Simulation summary

Task: estimate the r2SCAN meta-GGA result for CoHfNiZr (Amm2).
Answer: density of states within about 0.2 eV of the Fermi energy 0.790 states/eV per atom and avg. Fermi velocity vF 2.961 10⁵ m/s

Task: estimate the r2SCAN meta-GGA result for a neutral indium-on-scandium antisite (In_Sc) in In₂Pd₅Sc (I4/mmm) (32-site supercell, all Δμ = 0 relative to the elemental phases).
Answer: energy of formation 1.46 eV

Q: What does MACE-MPA-0 (machine-learned potential) give for Cu₂Sc₂Zn(100) surface (P4/mbm) (d_slab = 7.0 Å)?
A: The surface formation energy is 1.25 J/m².

Q: What does WC give for silver incorporated on the nickel sublattice (Ag_Ni) (6-fold site) in AlHfNi (P-62m) (substitution level 1/9) (remark: doubtful: it includes the strain energy of another functional's geometry)?
A: The substitution energy is 1.79 eV.

Q: What does r2SCAN meta-GGA give for B2 CaPd?
A: The atomic volume is 21.5 A^3/atom.

Q: What does HSE06 hybrid DFT give for neutral interstitial oxygen (Oᵢ) in Ag₃MnO₈P₂ (P-1) (simulation box of 42 atoms)?
A: The calculated largest gap near EF is 2.013 eV, the calculated energy of the lowest unoccupied state relative to the highest occupied state is 2.013 eV and the maximum spin magnetic moment on a single atom is 3.503 Bohr magnetons.

Q: What does r2SCAN meta-GGA give for a neutral zinc-on-silicon antisite (Zn_Si) (site 2 of 3) in Ru₆Si₅Zn (C2/m) (simulation box of 24 atoms)?
A: The density of states within about 0.4 eV of the Fermi energy is 0.433 states/eV per atom.

Q: What does GGA-PBEsol give for CaGe₆Mn₄(100) surface (I-42m) (d_slab = 9.5 Å)?
A: The density of states within about 0.2 eV of the Fermi energy is 0.708 states/eV per atom, the spin polarisation of the electronic states near the Fermi level is -14.55 % and the maximum spin magnetic moment on a single atom is 3.298 Bohr magnetons.

Q: What does r2SCAN meta-GGA give for boron incorporated on the carbon sublattice (B_C) (next to 3 Hf and 3 Nb) in C₄HfNb₂Ta (R3m) (substitution level 1/16)?
A: The substitution energy is 0.63 eV.

Q: What does GGA-PBEsol give for Ag₄La₅(010) surface (C2/m) (d_slab = 6.0 Å)?
A: The density of states within about 0.2 eV of the Fermi energy is 1.242 states/eV per atom.

Task: estimate the MACE-MPA-0 (machine-learned potential) result for CoNiRu(010) surface (Pmm2) (d_slab = 12.5 Å).
Answer: surface formation energy 2.54 J/m²

Task: estimate the vdW-DF-cx result for a (110) surface slab of MoNb (ca. 9 Å thick).
Answer: electron work function 4.55 eV

Task: estimate the HSE06 hybrid DFT result for a neutral antimony-site vacancy (V_Sb) (site 2 of 4) in Sb₄SeTe₅ (Imm2) (30-site supercell, all Δμ = 0 relative to the elemental phases) (remark: doubtful: it includes the strain energy of another functional's geometry).
Answer: energy of formation -1.14 eV

Task: estimate the MGGAC result for a neutral gallium-on-aluminum antisite (Ga_Al) (site 3 of 3) in Al₃AsGa₅Sb₇ (Pmm2) (simulation box of 32 atoms).
Answer: calculated largest gap near EF 1.248 eV and calculated energy of the lowest unoccupied state relative to the highest occupied state 1.248 eV

Q: What does r2SCAN+D3(BJ)-ATM give for CdCl₆CsTl(11-20) surface (P312) (d_slab = 13.6 Å)?
A: The electron affinity χ is 5.15 eV.

Q: What does r2SCAN+rVV10 give for Co₂CuNi₃(0001) surface (P-3m1) (d_slab = 18.2 Å)?
A: The net magnetic moment μ is 0.98 μ_B/atom.

Q: What does HSE12s give for Co₂Si₃TiZr₂ (Cmc2₁)?
A: The atomic volume is 14.6 A^3/atom.

Task: estimate the GGA-PBEsol result for boron incorporated on the carbon sublattice (B_C) in Au₃C₆KN₆Ni (P312) (substitution level 1/12).
Answer: calculated energy of the lowest unoccupied state relative to the highest occupied state 0.218 eV

Q: What does GGA-PBEsol give for CGe₂Mn₂Zr₂ (I4/mmm)?
A: The net magnetic moment μ is 0.30 μ_B/atom.

Q: What does DFT-LDA give for a sheet of SbSe2?
A: The electron work function is 5.53 eV.

Q: What does SG4 give for Pt₇Ti(100) surface (I4/mmm) (d_slab = 3.9 Å) (remark: doubtful)?
A: The density of states within about 0.2 eV of the Fermi energy is 1.275 states/eV per atom.

Q: What does r2SCAN-L give for an isolated sheet of Se₂SnTe₂Ti (P2/m) (1 ML) (remark: doubtful: the k-mesh, or the interpolation on it, may be too coarse)?
A: The density of states within about 0.2 eV of the Fermi energy is 0.283 states/eV per atom.

Task: estimate the r2SCAN+D4 result for a neutral cesium-site vacancy (V_Cs) (site 1 of 3) in Cs₃RbTe₂ (P-4m2) (24-site supercell, all Δμ = 0 relative to the elemental phases).
Answer: energy of formation 2.88 eV

Task: estimate the rev-vdW-DF2 result for Cu₂SSb₂SeTe₂ (P2/m) (remark: doubtful: the gap is so narrow that the bands may be inverted).
Answer: harmonic average of the effective mass of holes over crystal directions 0.509 m_0

Task: estimate the GGA-PBEsol result for Al₃As₃Ga₂Sb₂(100) surface (Imm2) (d_slab = 4.1 Å).
Answer: electron affinity χ 4.00 eV

Task: estimate the r2SCAN meta-GGA result for Pd₇Si₂Y (I4/mmm).
Answer: cell length a 4.004 Å and unit cell dimension c 20.02 Å

Q: What does r2SCAN+rVV10 give for marcasite-type NiSe₂?
A: The density of states within about 0.2 eV of the Fermi energy is 0.595 states/eV per atom.

Task: estimate the mBEEF result for nickel incorporated on the copper sublattice (Ni_Cu) (7-fold site) in BiCuSr (R3m) (substitution level 1/8).
Answer: density of states within about 0.4 eV of the Fermi energy 0.214 states/eV per atom

Q: What does DFT-LDA give for O₄SnV(110) surface (I4₁md) (d_slab = 6.9 Å) (remark: doubtful: it includes the strain energy of another functional's geometry)?
A: The surface formation energy is 1.07 J/m².

Q: What does PET-MAD-S 1.6 (machine-learned potential) give for the (100) surface of Hg4ZnSe2Te3 (Imm2) (4.4 Å film)?
A: The surface formation energy is 0.18 J/m².

Q: What does DFT-LDA give for CuSTl (P4/nmm) (remark: without LO-TO splitting)?
A: The highest optical phonon frequency at Γ is 279 cm^-1.

Task: estimate the BEEF-vdW result for Cs₂H₄Pd(100) surface (P4₂/mnm) (d_slab = 15.3 Å) (remark: doubtful: it includes the strain energy of another functional's geometry).
Answer: surface formation energy 0.20 J/m²